When the etch step Cl(g) → Cl (on its neighbour Si), with none of the surface's bonds parted (the first reaction of Cl• near the C-Si back bond of (*Si)2(*SiCl)CCl; C in place of the reacting Si atom) on (2×1) Si(100) with Cl on every dimer atom, one each (1.18 nm² supercell) is calculated with r²SCAN+rVV10 (remark: a structure isn't fully relaxed; its electronic state is in doubt), the length of the Si–Cl bond formed in the reaction, in the product geometry is 2.16 Å.